- gas-phase DEA reaction SnClBr3 + e⁻ → SnBr3⁻ + Cl: ωB97M-V//ωB97X-D3(BJ) (remark: not checked against measurements) thermochemical threshold at 0 K -0.53 eV
- gas-phase ion-pair formation e⁻ + TeMe(SiH3) → TeMe⁻ + SiH3⁺ + e⁻: B2GP-PLYP-D3(BJ)//ωB97X-D3(BJ) (remark: not checked against measurements) thermochemical threshold at 0 K 9.01 eV
- the gas-phase dissociative ionization e⁻ + In(allyl)Me2 → In(allyl)Me + CH3⁺ + 2 e⁻: PBE0-D3(BJ)//ωB97X-D3(BJ) (remark: not checked against measurements) thermochemical threshold at 0 K 12.52 eV
- gas-phase DEA reaction HNO + e⁻ → NO⁻ + H: B2GP-PLYP-D3(BJ)//ωB97X-D3(BJ) (remark: not checked against measurements) thermochemical threshold at 0 K 1.78 eV
- the gas-phase dissociative ionization e⁻ + MoSF → MoF + S⁺ + 2 e⁻: ωB97M-V//ωB97X-D3(BJ) (remark: not checked against measurements) thermochemical threshold at 0 K 14.83 eV
- electron-impact dissociative attachment of CHBrI2 gas forming CBrI2 and H⁻: PBE0-D3(BJ)//ωB97X-D3(BJ) (remark: not checked against measurements) thermochemical threshold at 0 K 3.14 eV
- electron-impact dissociative attachment of NSi2H6 gas forming SiH3NSiH2 and H⁻, parent molecule: disilylaminyl radical: PBE0-D3(BJ)//ωB97X-D3(BJ) (remark: not checked against measurements) thermochemical threshold at 0 K 1.20 eV
- process GaHF2(g) + e⁻ → GaHF(g) + F⁺(g) + 2e⁻: ωB97M-V//ωB97X-D3(BJ) (remark: not checked against measurements) thermochemical threshold at 0 K 22.84 eV
- the gas-phase dissociative ionization e⁻ + SiF2ClI → SiF2I⁺ + Cl + 2 e⁻: B2GP-PLYP-D3(BJ)//ωB97X-D3(BJ) (remark: not checked against measurements) thermochemical threshold at 0 K 12.78 eV
- process IrO2Cl2(g) + e⁻ → IrO2Cl(g) + Cl⁺(g) + 2e⁻: CCSD(T)//ωB97X-D3(BJ) (remark: not checked against measurements; some of this molecule's thresholds have a large triples correction) thermochemical threshold at 0 K 14.01 eV
- the gas-phase dissociative electron attachment e⁻ + MoF(NH2) → MoF + NH2⁻: r2SCAN-D4//ωB97X-D3(BJ) (remark: not checked against measurements) thermochemical threshold at 0 K 2.84 eV
- dissociative electron ionisation of an isolated SeH(SiH3) molecule into Se(SiH3)⁺, atomic hydrogen and 2 outgoing electrons: ωB97M-V//ωB97X-D3(BJ) (remark: not checked against measurements) thermochemical threshold at 0 K 12.30 eV
- gas-phase dissociative ionization e⁻ + ZnCl(dmae) → Zn(dmae) + Cl⁺ + 2 e⁻, dmae: 2-dimethylaminoethoxo: ωB97M-V//ωB97X-D3(BJ) (remark: not checked against measurements) thermochemical threshold at 0 K 17.73 eV
- gas-phase DEA reaction IrCl(OH) + e⁻ → Ir(OH)⁻ + Cl: CCSD(T)//ωB97X-D3(BJ) (remark: not checked against measurements; a ground state's spin is unsure) thermochemical threshold at 0 K 2.59 eV
- the gas-phase dissociative electron attachment e⁻ + Hf(OMe)4(OH2) → Hf(OMe)4⁻ + H2O: ωB97M-V//ωB97X-D3(BJ) (remark: not checked against measurements) thermochemical threshold at 0 K 1.21 eV
- gas-phase dissociative electron attachment e⁻ + SiH(NMe2) → Si(NMe2)⁻ + H: PBE0-D3(BJ)//ωB97X-D3(BJ) (remark: not checked against measurements; a ground state's spin is unsure) thermochemical threshold at 0 K 2.81 eV
- the gas-phase ion-pair formation e⁻ + WCl2Br3 → WClBr3⁺ + Cl⁻ + e⁻: r2SCAN-D4//ωB97X-D3(BJ) (remark: not checked against measurements) thermochemical threshold at 0 K 6.99 eV
- the gas-phase dissociative electron attachment e⁻ + SiH(SiH3)2 → Si(SiH3)2⁻ + H: CCSD(T)//ωB97X-D3(BJ) (remark: not checked against measurements) thermochemical threshold at 0 K 1.03 eV
- gas-phase dissociative ionization e⁻ + Ru(allyl)(CO)2 → Ru(CO)2⁺ + allyl + 2 e⁻: r2SCAN-D4//ωB97X-D3(BJ) (remark: not checked against measurements) thermochemical threshold at 0 K 10.63 eV
- gas-phase ion-pair formation e⁻ + EtCp → C5H4⁻ (SMILES [C]1C=CC=C1) + C2H5⁺ + e⁻, parent molecule: ethylcyclopentadienyl radical: ωB97M-V//ωB97X-D3(BJ) (remark: not checked against measurements) thermochemical threshold at 0 K 10.74 eV
- gas-phase dissociative electron attachment e⁻ + HfCp2Br2 → HfCp2Br + Br⁻: ωB97M-V//ωB97X-D3(BJ) (remark: not checked against measurements) thermochemical threshold at 0 K 0.67 eV
- the gas-phase dissociative electron attachment e⁻ + HfFCl → HfF + Cl⁻: r2SCAN-D4//ωB97X-D3(BJ) (remark: not checked against measurements) thermochemical threshold at 0 K 1.63 eV
- the gas-phase dissociative ionization e⁻ + ZrF4(SMe2) → ZrF3(SMe2)⁺ + F + 2 e⁻: PBE0-D3(BJ)//ωB97X-D3(BJ) (remark: not checked against measurements) thermochemical threshold at 0 K 12.37 eV
- the gas-phase ion-pair formation e⁻ + RhF2(OH) → RhF(OH)⁺ + F⁻ + e⁻: CCSD(T)//ωB97X-D3(BJ) (remark: not checked against measurements) thermochemical threshold at 0 K 9.63 eV
- gas-phase dissociative ionization e⁻ + Ge(O)Me2 → Ge(O)Me + CH3⁺ + 2 e⁻: ωB97M-V//ωB97X-D3(BJ) (remark: not checked against measurements) thermochemical threshold at 0 K 12.59 eV
- dissociative electron ionisation of an isolated CF3 molecule into CF2⁺, atomic fluorine and 2 outgoing electrons: CCSD(T)//ωB97X-D3(BJ) (remark: not checked against measurements) thermochemical threshold at 0 K 14.96 eV
- dissociative ionization of gaseous IrCl(NH2) to IrCl⁺ + NH2 + 2e⁻ by electron impact: r2SCAN-D4//ωB97X-D3(BJ) (remark: not checked against measurements; a ground state's spin is unsure) thermochemical threshold at 0 K 12.63 eV
- gas-phase dissociative electron attachment e⁻ + FeCpCl → FeCp + Cl⁻: ωB97M-V//ωB97X-D3(BJ) (remark: not checked against measurements; a ground state's spin is unsure) thermochemical threshold at 0 K 1.32 eV
- process GaH3(AsH3)(g) + e⁻ → GaH2(AsH3)(g) + H⁺(g) + 2e⁻: CCSD(T)//ωB97X-D3(BJ) (remark: not checked against measurements) thermochemical threshold at 0 K 17.06 eV
- electron-impact dissociative attachment of InHBr gas forming InH and Br⁻: CCSD(T)//ωB97X-D3(BJ) (remark: not checked against measurements) thermochemical threshold at 0 K -1.15 eV
- gas-phase dissociative ionization e⁻ + Sb(vinyl)2 → Sb(vinyl)⁺ + C2H3 + 2 e⁻: ωB97M-V//ωB97X-D3(BJ) (remark: not checked against measurements) thermochemical threshold at 0 K 10.52 eV
- the gas-phase dissociative ionization e⁻ + TeH(SiMe3) → Te(SiMe3)⁺ + H + 2 e⁻: CCSD(T)//ωB97X-D3(BJ) (remark: not checked against measurements) thermochemical threshold at 0 K 10.68 eV